Q: What does HSE12s give for monoclinic WMo$_2$Ge$_3$Si$_3$ (space group Cm, #8)?
A: The average DOS within approximately ±0.4 eV of the Fermi level is 0.079 states/eV per atom.

Task: estimate the r2SCAN meta-GGA result for the trigonal CaZn$_2$Bi$_2$(10-11) surface (space group P-3m1, #164) (film 7.0 angstroms in thickness).
Answer: conduction band minimum below the vacuum level 3.87 eV

Q: What does HISS give for a (100)-oriented film of AgNiO$_2$ (silver nickel oxide) (roughly 10 angstroms thick, using the ordered phase's crystallographic axes, outermost oxygen atoms replaced by selenium) (remark: doubtful: this k-mesh is coarse for a metal)?
A: The E$_{vac}$ − E$_F$ is 4.97 eV.

Task: estimate the HSE06 hybrid DFT result for orthorhombic HfTiMoC$_2$N (space group Imm2, #44).
Answer: mean atomic volume 10.7 Å3/atom

Task: estimate the GGA-PBEsol result for rhombohedral Y$_4$Rh$_2$Au (space group R-3m, #166) (remark: without LO-TO splitting).
Answer: highest optical phonon frequency at Γ 178 cm^-1

Q: What does r2SCAN meta-GGA give for the tetragonal SrAuCuGe$_2$(100) surface (space group I-4m2, #119) (film 8.7 angstroms in thickness)?
A: The surface energy per unit area is 0.93 J/m².

Task: estimate the DFT-LDA result for monoclinic Si$_2$GeC$_2$ (space group Cm, #8).
Answer: mean atomic volume 12.1 Å3/atom

Task: estimate the mBEEF result for the point defect $\mathrm{V_{Zr}}$ (q = 0) (site 1 of 2) in hexagonal ordered Zr$_3$Ga$_{0.5}$Al$_{0.5}$ (space group P-6m2, #187) (24-atom host supercell).
Answer: average DOS within approximately ±0.4 eV of the Fermi level 0.923 states/eV per atom